First-principles data

With r2SCAN, we obtain for Ni on Rh's site at the intrinsic stacking fault on (111) in cubic rhodium (space group Fm3̄m, cubic) (remark: not checked against measurements) an E_seg at the site nearest the fault plane, negative for binding of -0.072 eV. With HSE06 on r²SCAN geometries, we obtain for Sn on Ga's site at the I1 stacking fault on (0001) in GaN (space group P63mc) (charge +1) (remark: not checked against measurements) a dopant segregation energy at the site closest to the fault plane, taken from the side of the polar fault with the lower dopant energy, negative values meaning segregation is favored of 0.008 eV and a minimum segregation energy over sites near the planar fault, for the side of the polar fault on which the defect has the lower energy, negative if bound to the fault of -0.004 eV. With BEEF-vdW on rescaled rev-vdW-DF2 geometries, we obtain for the Mo_Si defect 3.0 Å beneath the Co/Si-terminated (100) surface of CoSi (remark: the same calculation in rev-vdW-DF2 missed its lab check on pure metals) an energy of the impurity at this site relative to the same kind of site 4.4 Å deep (negative means more stable here) of -0.04 eV. Calculations on Ta on Al's site at the antiphase boundary on (110) in RuAl (space group Pm-3m) (with a shift of 1/2[1-11], after sliding sideways from the ideal structure) with PBEsol on r²SCAN geometries (remark: not checked against measurements) yield an E_seg at the site nearest the fault plane, negative for binding of 0.212 eV and an E_seg at the most stable site near the fault, negative for binding of 0.002 eV. Calculations on Sc on Ta's site at the top of the slip by 1/2[1-11] on (110) in cubic tantalum (space group Im3̄m, cubic) with PBEsol on r²SCAN geometries (remark: not checked against measurements) yield an E_seg at the site nearest the fault plane, negative for binding of -0.302 eV. Calculations on F on Si's site at the stacking fault on (001) in orthorhombic titanium disilicide (space group Fddd, orthorhombic) (R = 1/4[110], b < a < c setting) with r2SCAN (remark: not checked against measurements; a lower structure may be missing) yield an E_seg at the site nearest the fault plane, negative for binding of -0.262 eV. Calculations on Ga on Ru's site at the I1 stacking fault on (0001) in hexagonal ruthenium (space group P6₃/mmc, hexagonal) with r2SCAN (remark: not checked against measurements; the reference site may not be converged) yield an E_seg at the site nearest the fault plane, negative for binding of -0.310 eV. With r2SCAN, we obtain for Ge on Si's site at the antiphase boundary on (110) in SiC (space group F-43m) (after sliding sideways from the ideal structure, charge 0) (remark: not checked against measurements; the reference site may not be converged) an E_seg at the site nearest the fault plane, negative for binding of -0.332 eV. Calculations on Se on W's site at the top of the slip by 1/2[11-1] on (112) in cubic tungsten (space group Im3̄m, cubic) with RPBE on r²SCAN geometries (remark: not checked against measurements) yield an E_seg at the site nearest the fault plane, negative for binding of -1.501 eV. Calculations on Sb on Al's site at the prismatic stacking fault on (11-20) in AlN (space group P63mc) (with a shift of 1/2[1-101], charge 0) with HSE06 on r²SCAN geometries (remark: not checked against measurements) yield an E_seg at the site nearest the fault plane, negative for binding of -1.506 eV. Calculations on In on Al's site at the intrinsic stacking fault on (111) in cubic aluminum antimonide (space group F4̄3m, cubic) (q = 0) with PBEsol on rescaled r²SCAN geometries (VASP) (remark: not checked against measurements) yield an E_seg at the site nearest the fault plane, negative for binding of -0.011 eV. Calculations on Sb on In's site at the coherent twin boundary on (111) in cubic indium arsenide (space group F4̄3m, cubic) (ortho-twin, in the 0 charge state) with PBEsol on r²SCAN geometries (remark: not checked against measurements) yield an E_seg at the site nearest the fault plane, negative for binding of -0.030 eV and an E_seg at the most stable site near the fault, negative for binding of -0.064 eV. Calculations on Hg on Zn's site at the prismatic stacking fault on (11-20) in ZnO (space group P63mc) (with a shift of 1/2[1-101], charge 0) with HSE06 on r²SCAN geometries (remark: not checked against measurements) yield an E_seg at the site nearest the fault plane, negative for binding of -0.342 eV. Calculations on Au on Nb's site at the coherent twin boundary on (112) in cubic niobium (space group Im3̄m, cubic) (after a lateral shift from the ideal structure) with RPBE on r²SCAN geometries (remark: not checked against measurements) yield an E_seg at the site nearest the fault plane, negative for binding of -0.023 eV. Calculations on Au on Cu's site at the coherent twin boundary on (111) in cubic copper (space group Fm3̄m, cubic) with r2SCAN (remark: not checked against measurements) yield an E_seg at the site nearest the fault plane, negative for binding of -0.011 eV. Calculations on Al on Ge's site at the extrinsic stacking fault on (111) in Ge (space group Fd-3m) (charge 0, with its carrier, as in a heavily doped crystal) with PBEsol on rescaled r²SCAN geometries (VASP) (remark: not checked against measurements) yield an E_seg at the site nearest the fault plane, negative for binding of -0.022 eV. With PBEsol on r²SCAN geometries, we obtain for F on N's site at the coherent twin boundary through the cations on (111) in cubic titanium nitride (space group Fm3̄m, cubic) (remark: not checked against measurements; the reference site may not be converged) an E_seg at the site nearest the fault plane, negative for binding of -0.002 eV. With r2SCAN, we obtain for Si on Al's site at the top of the slip by 1/6[11-2] on (111) in cubic aluminum (space group Fm3̄m, cubic) (remark: not checked against measurements) an E_seg at the site nearest the fault plane, negative for binding of -0.079 eV and a change in fault energy per 1% of sites, estimated for a dilute random solid solution of -4.7 mJ/m². With PBEsol on rescaled r²SCAN geometries (VASP), we obtain for Pt on Ag's site at the intrinsic stacking fault on (111) in Ag (space group Fm-3m) (remark: not checked against measurements) an E_seg at the site nearest the fault plane, negative for binding of 0.033 eV and an E_seg at the most stable site near the fault, negative for binding of -0.001 eV. Calculations on Te on As's site at the antiphase boundary on (110) in cubic gallium arsenide (space group F4̄3m, cubic) (laterally displaced from the ideal structure, net charge +1 e (e > 0)) with r²SCAN (VASP) (remark: not checked against measurements) yield an E_seg at the site nearest the fault plane, negative for binding of 0.177 eV and an E_seg at the most stable site near the fault, negative for binding of 0.002 eV. With rev-vdW-DF2, we obtain for the Br_Si defect in the topmost plane of the Si-terminated (011) surface of IrSi (unit cell with b < a < c, Br leaves the site during geometry optimization) (remark: this method missed its lab check on pure metals; reference state: a whole plane shifted sideways, so it may depend on the slab's size) an energy of the impurity at this site relative to the same kind of site 4.5 Å deep (negative means more stable here) of -2.88 eV. Calculations on Sb on Ir's site at the coherent twin boundary on (111) in cubic iridium (space group Fm3̄m, cubic) with PBEsol on r²SCAN geometries (remark: not checked against measurements) yield an E_seg at the site nearest the fault plane, negative for binding of -0.081 eV and an E_seg at the most stable site near the fault, negative for binding of -0.097 eV. With r2SCAN, we obtain for interstitial He at the coherent twin boundary on (111) in cubic zinc telluride (space group F4̄3m, cubic) (ortho-twin, in the 0 charge state) (remark: not checked against measurements) a minimum segregation energy over the fault sites (E_seg < 0 when bound) of -0.099 eV. With PBEsol on r²SCAN geometries, we obtain for S on Si's site at the stacking fault on (0001) in hexagonal tantalum disilicide (space group P6₂22, hexagonal) (displacement vector 1/6[21̄1̄0]) (remark: not checked against measurements) an E_seg at the site nearest the fault plane, negative for binding of -0.249 eV and an E_seg at the most stable site near the fault, negative for binding of -0.433 eV.